{"compound": "intermetallic MgTiIrGa", "space_group": "F-43m", "system": "(110)-oriented surface, 6.6 Å film", "method": "HSEsol+SOC", "calculated band gap [eV]": 0.00}
{"compound": "intermetallic YPt2Sn", "space_group": "P63/mmc", "system": "(10-10)-oriented surface, 3.9 Å film", "method": "HISS", "remark": "doubtful: it includes the strain energy of another functional's geometry", "surface energy σ [J/m²]": 1.91}
{"compound": "intermetallic Ba8Pt3Pd2", "space_group": "C2/m", "system": "neutral Pd vacancy, 26-atom cell, from the pure elements", "method": "PET-OMat-S (machine-learned potential)", "formation energy [eV]": 0.63}
{"compound": "magnesium platinum boride Mg2Pt6B", "space_group": "Fm-3m", "system": "neutral Mg on the Pt site, 36-atom cell, from the pure elements", "method": "PET-OMat-S (machine-learned potential)", "formation energy [eV]": -0.46}